DFT results

LDA gives Cs₂TcF₆ (No. 164) a DOS within ~0.4 eV of EF of 0.932 states/eV per atom.
HISS gives the neutral La vacancy (V_La) in La₂CuGa₄Al₃ (No. 115) (30-atom host supercell) (remark: doubtful: the average over energy may be far from the value at the Fermi level itself, and can even change the other way) a DOS within ~0.4 eV of EF of 0.244 states/eV per atom.
HSE06 predicts that a neutral Rh vacancy in Ta5NbRh2 (P-4m2) (32-atom cell) has a DOS within ~0.4 eV of EF of 0.568 states/eV per atom.
HSE06 predicts that a substitutional Cd impurity at the Ir site (Cd_Ir) (12-fold site) in Ir₃Si (No. 140) (with 4.17% cadmium) has a DOS within ~0.4 eV of EF of 0.333 states/eV per atom.